First-principles data

r²SCAN+rVV10 run on ScMgSb (space group P4/nmm) finished: computed VBM–CBM gap = 0.00 eV
DFT-r2SCAN run on anti-ThCr2Si2-type BiGd2O2 finished: site magnetic moment (max.) = 6.85 μ_B, saturation magnetic polarisation Js = 0.00 T, spin polarization ratio at the Fermi energy (absolute value) = 0.00 %, energy of the lowest non-ferromagnetic order relative to the ferromagnetic state = -8 meV per magnetic atom
DFT-r2SCAN run on Ti2ReB2 (space group P4/mbm), (301) surface finished: surface formation energy = 3.64 J m⁻²
r²SCAN+rVV10 run on Li2Cd3GeTe3SeS2 (space group P1), (110) surface finished: surface formation energy = 0.42 J m⁻²